CH3CH2OH* dissociation to CH2CH2OH* + H* on F/Rh(111) with 9.9 F atoms/nm², A = 1.01 nm² by optB88-vdW//rev-vdW-DF2 (remark: the same calculation in rev-vdW-DF2 missed its lab check on clean surfaces' barriers; any barrier to entering the layer is left out) → energy of the activated complex relative to the reactant in the gas phase -0.81 eV
the reaction Al(N(CH3)2)3* → Al(N(CH3)2)2* + N(CH3)2* on Al/Ni-terminated NiAl(110) precovered with 8.5 CO per nm², 1.64 nm² cell by rev-vdW-DF2 (remark: this method missed its lab check on clean surfaces' barriers; the surface itself rearranges; any barrier to entering the layer is left out) → energy of the activated complex relative to the reactant in the gas phase 0.23 eV
reaction Ru(cod)(CO)3* → Ru(cyclo[CCH2CH2CHCHCH2CH2CH])(CO)3* + H* on Ru(0001) precovered with 7.5 O per nm², 1.59 nm² cell, cod: 1,5-cyclooctadiene by rev-vdW-DF2 (remark: this method missed its lab check on clean surfaces' barriers) → energy of the activated complex relative to the reactant in the gas phase -2.29 eV, ETS(covered) − ETS(clean), both relative to the gas phase 1.46 eV
cleavage of adsorbed NH3 to adsorbed NH2 plus adsorbed H on Mo(110) precovered to 1.1 PhMe per nm², A = 1.75 nm² by RPBE//rev-vdW-DF2 (remark: any barrier to entering the layer is left out) → energy of the activated complex relative to the reactant in the gas phase 0.35 eV
the reaction Ti(N(CH3)2)2Cl2* → Ti(N(CH3)2)2Cl* + Cl* on Al-terminated Al3Ti(110) precovered with 8.6 C per nm², 1.4 nm² cell by RPBE//rev-vdW-DF2 (remark: the layer has a lower arrangement that the search missed; the barrier may be too high, as the path starts above the reactants' lowest state; the surface itself rearranges; counts from the reactant's rearranged layer; may include a further rebuilding of the surface; the barrier may be too low, as DFT didn't follow the whole path) → energy of the activated complex relative to the reactant in the gas phase -1.24 eV, ETS(covered) − ETS(clean), both relative to the gas phase -1.47 eV
formation of 2 SiH3* from Si2H6* on Ir(111) with acac preadsorbed at an areal density of 3.1 nm⁻², 1.61 nm² cell, acac: acetylacetonate by r2SCAN+rVV10//rev-vdW-DF2 (remark: the same calculation in rev-vdW-DF2 missed its lab check on clean surfaces' barriers; the layer has a lower arrangement that the search missed; the layer rearranges into a higher form than its reference, and a lower one may exist; the search may have missed a lower arrangement of the layer; the path may rise further; any barrier to entering the layer is left out; only an estimate, as no saddle converged) → energy of the activated complex relative to the reactant in the gas phase 0.10 eV
the reaction Mo(C6H6)2* → Mo(cyclo[CCHCHCHCHCH])(C6H6)* + H* on Si-terminated tetragonal MoSi2(112) precovered with 19.4 Mo per nm², 1.65 nm² cell by RPBE//rev-vdW-DF2 (remark: the barrier may be far too high, as the path may not begin at the reactant's lowest pose; the surface itself rearranges) → energy of the activated complex relative to the reactant in the gas phase -2.02 eV
the reaction Si2H6* → 2 SiH3* on Si-terminated tetragonal WSi2(112) precovered with 18.5 W per nm², 1.24 nm² cell by rev-vdW-DF2 (remark: this method missed its lab check on clean surfaces' barriers; the layer is metastable; only an estimate, as no saddle converged; a reactant or product has no intact minimum) → energy of the activated complex relative to the reactant in the gas phase -4.07 eV, ETS(covered) − ETS(clean), both relative to the gas phase -4.23 eV
the reaction Si3H8* → SiH3SiHSiH3* + H* on Ni/Si-terminated NiSi(111) precovered with 1.3 iPr-amd per nm², 1.54 nm² cell, iPr-amd: N,N'-diisopropylacetamidinate by optB88-vdW//rev-vdW-DF2 (remark: the same calculation in rev-vdW-DF2 missed its lab check on clean surfaces' barriers; a lower path, on which other bonds change too, may exist) → energy of the activated complex relative to the reactant in the gas phase -0.12 eV
SiH2Cl2* → SiH2Cl* + Cl* on Si-terminated RhSi(011) (MnP type, b < a < c) with 10.1 F nm⁻² preadsorbed, A = 1.58 nm² by RPBE//rev-vdW-DF2 (remark: the layer has a lower arrangement that the search missed; the surface itself rearranges; counts from the reactant's rearranged layer; the top may be too high, as its layer is in a higher form than the reactant's; may include a further rebuilding of the surface; any barrier to entering the layer is left out; only an estimate, as no saddle converged) → energy of the activated complex relative to the reactant in the gas phase 1.59 eV
SiH4* → SiH3* + H* on F-precovered, Si-terminated Mo3Si(110) (17.7 F/nm²), A = 1.35 nm² by RPBE//rev-vdW-DF2 (remark: the barrier may be too high, as the path starts above the reactants' lowest state; the surface itself rearranges; the layer rearranges into a higher form than its reference, and a lower one may exist) → energy of the activated complex relative to the reactant in the gas phase 3.08 eV
reaction Al(CH3)2(Cp)* → Al(CH3)(Cp)* + CH3* on Al-terminated Ni2Al3(10-11) by rev-vdW-DF2 (remark: this method missed its lab check) → energy of the activated complex relative to the reactant in the gas phase -1.35 eV
the reaction Co(CH2CHCH2)(CO)3* → Co(CH2CHCH2)(CO)2* + CO* on Si-terminated CoSi2(111) precovered with 2.7 N(CH3)2 per nm², 1.49 nm² cell by rev-vdW-DF2 (remark: this method missed its lab check on clean surfaces' barriers; the path may rise further; any barrier to entering the layer is left out; only an estimate, as no saddle converged) → energy of the activated complex relative to the reactant in the gas phase -0.33 eV
elementary reaction TiBr4* → TiBr3* + Br* on the Si-terminated (111) surface of C54-phase TiSi2 at a preadsorbed H coverage of 17.6 nm⁻², A = 1.36 nm² by RPBE//rev-vdW-DF2 (remark: the layer has a lower arrangement that the search missed; the surface itself rearranges; the search may have missed a lower arrangement of the layer; may include a further rebuilding of the surface) → energy of the activated complex relative to the reactant in the gas phase 1.54 eV